Computed values

| crystal | symmetry | case | method | remark | result |
|---|---|---|---|---|---|
| rhombohedral K4ZnAs2 | R-3m, no. 166 | - | r2SCAN+rVV10 | - | total magnetic moment per atom 0.00 μB per atom |
| tetragonal Ga4SnSb2Te | I-42m, no. 121 | H interstitial | r2SCAN+rVV10 | sensitive to the k-mesh, may include the filling of a band | H binding energy (one added atom) -1.41 eV |
| Ca2Ga3 | Cmcm | (010) surface | DFT-r2SCAN | on (010), next to Ca | kinetic barrier to dissociative adsorption of H2 gas with the r2SCAN meta-GGA 0.313 eV; energy barrier for H2 dissociation from the molecularly adsorbed state (r²SCAN) 0.36 eV; H2 dissociation TS energy (r2SCAN) 0.31 eV |
| cubic TbCu16Au4In3 | P-43m, no. 215 | - | DFT-r2SCAN | 4f levels left out | computed band gap 0.00 eV |
| tetragonal Ni9Pt2Sb | P4/mmm, no. 123 | - | DFT-r2SCAN | - | E_f -0.07 eV per atom |
| monoclinic Gd4Al4O11 | Pm, no. 6 | - | DFT-r2SCAN | - | crystallographic density Dx 7.36 g/cm³; energy relative to competing phases 75 meV atom⁻¹; crystal binding energy relative to isolated atoms 6.65 eV per atom |
| HfVW | Imma | (211) surface | DFT-r2SCAN | - | surface energy per unit area 2.73 J/m2 |
| Lu3In | P63/mmc | - | DFT-r2SCAN | - | elastic shear modulus 35 GPa; modulus of elasticity in tension 87 GPa |
| Ga2TeS2 | I41md | - | DFT-HSE06 | - | computed minimum direct energy gap 3.14 eV |
| tetragonal LiBeP | P4/nmm, no. 129 | (001) surface plane | DFT-r2SCAN | - | surface energy per unit area 0.43 J/m2 |
| monoclinic Na6Sn2Se7 | C2/c, no. 15 | - | r2SCAN+rVV10 | - | E_f -1.01 eV per atom |
| triclinic Zn15Hf16TiO48 | P1, no. 1 | - | DFT-r2SCAN | - | elastic shear modulus 75 GPa; modulus of elasticity in tension 201 GPa |
| tetragonal Ti4Fe4Si7 | I4/mmm, no. 139 | - | DFT-r2SCAN | - | site magnetic moment (max.) 1.56 μ_B; net magnetization 0.00 T; spin polarization ratio at the Fermi energy (absolute value) 0.00 %; energy by which FM order is favored over the best competing order -30 meV per magnetic atom |
| Gd24BiGa7O48 | Cm | (111) surface | DFT-r2SCAN | - | surface energy per unit area 1.14 J/m2 |
| monoclinic SnMo5O8 | P21/c, no. 14 | - | DFT-HSE06 | - | E_f -1.63 eV per atom |
| tetragonal HoCo2Si2 | I4/mmm, no. 139 | - | DFT-r2SCAN | - | particle elongation (Gibbs–Wulff construction) 1; flatness of the equilibrium crystal shape 1.275; fraction of the Wulff shape covered by the predominant {hkl} family 36 %; ⟨γ⟩_Wulff 2.10 J/m2; formation energy E_f of 5 nm NPs -0.540 eV per atom; sphericity of the equilibrium crystal shape 0.95 |